Computed values

1. GaInS$_{3}$ (Cc, monoclinic), (010) facet, film 6.7 angstroms in thickness: HSE06@PBE electron affinity χ 4.5 eV
2. B11 AgTi, (110) facet, film 8.1 angstroms in thickness: LDA work function Φ 4.2 eV
3. CoRuSi$_{2}$ (P2$_{1}$, monoclinic), (001) facet, film 13.7 angstroms in thickness: r2SCAN D(E) averaged from about 0.2 eV below to about 0.2 eV above E$_{F}$ 0.324 states/eV per atom, degree of spin polarisation around E$_{F}$ 18.32 %, highest spin moment of any atom 0.940 μ_B
4. Ir$_{2}$Co (P$\bar{3}$m1, trigonal): PW91 D(E) averaged from about 0.2 eV below to about 0.2 eV above E$_{F}$ 1.068 states/eV per atom, mean Fermi velocity ⟨v$_{F}$⟩ 4.632 10⁵ m/s, degree of spin polarisation around E$_{F}$ -17.01 %, highest spin moment of any atom 1.472 μ_B
5. InSb, (110) film, about 11 Å thick, with Bi for the outermost Sb: PBEsol calculated lowest direct band-gap energy E$_{dir}$ 0.537 eV
6. NiAs-type SnAu, (10$\bar{1}$0) facet, film 18.8 angstroms in thickness: PET-MAD-S 1.6 (machine-learned potential) γ$_{surf}$ 0.7 J/m^2
7. Nb$_{2}$TiMn$_{3}$P$_{6}$ (P$\bar{3}$1m, trigonal): PBE ΔH$_{f}$ -0.8 eV atom⁻¹
8. GaIn$_{2}$AlO$_{6}$ (P$\bar{6}$m2, hexagonal), substitutional zinc on the indium site, 1 out of 6: r2SCAN M$_{tot}$ per cell 1 μ_B, highest spin moment of any atom 0.106 μ_B
9. HfS$_{2}$ (hafnium disulfide), 2D sheet: PET-MAD-S 1.6 (machine-learned potential) average in-plane Young's modulus of the sheet 71.40 N/m
10. AgCo (P$\bar{6}$m2, hexagonal), (11$\bar{2}$0) facet, film 8.1 angstroms in thickness: PBE (remark: doubtful) D(E) averaged from about 0.2 eV below to about 0.2 eV above E$_{F}$ 1.076 states/eV per atom
11. TiGe2O6 (C222): PBEsol (remark: doubtful: the cell and its end members may not have kept one structure) mixing energy relative to TiO$_{2}$ and GeO$_{2}$ in the P6222 structure -19.17 meV atom⁻¹
12. BiK$_{3}$S$_{4}$ (Cmc2$_{1}$, orthorhombic): PBE+D3 (remark: doubtful) m$_{h}$* (harmonic average over directions) 1.672 m_0
13. SrGeMoO$_{6}$ (P312, trigonal), (11$\bar{2}$0) facet, film 5.2 angstroms in thickness: PBE nearest-neighbor distance averaged over all atoms 1.843 Å, slab thickness between the outermost nuclei 6.263 Å, minimum atomic pair distance r$_{min}$ 1.684 Å
14. beta-iron monoboride (Pnma, orthorhombic), (010) facet, film 8.8 angstroms in thickness: PW91 net magnetization 0.7 Bohr magnetons per atom
15. PdPt$_{3}$Si$_{4}$ (Pm, monoclinic), neutral palladium vacancy, 32-atom supercell, referenced to the pure elements: r2SCAN formation energy 1.7 eV
16. Sn$_{4}$S$_{7}$Se (Pm, monoclinic): PBE+D3(BJ) a-axis length 5.838 Å, b-axis lattice constant 7.377 Å, length of lattice vector c 6.387 Å, lattice angle β of the conventional cell 90.01 °
17. ZnMg$_{7}$O$_{8}$ (P2/m, monoclinic), substitutional phosphorus on the oxygen site (site 4 of 4), 1 out of 16: r2SCAN a-axis length 5.239 Å, b-axis lattice constant 3.034 Å, length of lattice vector c 10.16 Å, average of the 6 shortest interatomic distances from the doping site 2.321 Å, change in average atomic volume 6.877 %
18. Ta$_{3}$CN$_{2}$ (Amm2, orthorhombic), (010) facet, film 4.6 angstroms in thickness: PBE γ$_{surf}$ 3.1 J/m^2
19. Sc5N4P (I4/m), (001) surface, 4.8 Å film: LDA (remark: doubtful: it includes the strain energy of another functional's geometry) γ$_{surf}$ 1.0 J/m^2
20. SrB$_{6}$ (strontium hexaboride) (Pm$\bar{3}$m, cubic), (110) facet, film 5.9 angstroms in thickness: PBE+D3(BJ) work function Φ 4.8 eV [expt.: SrB6 (Pm-3m): work function = 2.67 eV (Richardson constant 0.14 A/cm2K2)]
21. ZnAgLaAs$_{2}$ (P3m1, trigonal): PBEsol average volume per atom 22 A^3/atom
22. AlRu$_{4}$NbTi$_{2}$ (R$\bar{3}$m, rhombohedral), substitutional lead on the aluminum site, 1 out of 4: AM05 D(E) averaged from about 0.4 eV below to about 0.4 eV above E$_{F}$ 0.269 states/eV per atom
23. SnGe$_{3}$S$_{5}$Se$_{3}$ (Cm, monoclinic): SevenNet-l3i5 (machine-learned potential) modulus of rigidity (Hill average) 19.94 GPa, E$_{VRH}$ 50.72 GPa, maximum phonon frequency at Γ (simulation cell) 313.0 cm^-1, mixing energy relative to Sn$_{4}$S$_{5}$Se$_{3}$ and Ge$_{4}$S$_{5}$Se$_{3}$ in the Cm structure 6.129 meV atom⁻¹
24. chalcopyrite cadmium germanium phosphide (I$\bar{4}$2d, tetragonal), substitutional magnesium on the cadmium site, 1 out of 8: r2SCAN a-axis length 5.763 Å, length of lattice vector c 10.79 Å, average of the 4 shortest interatomic distances from the doping site 2.533 Å, change in average atomic volume -0.292 %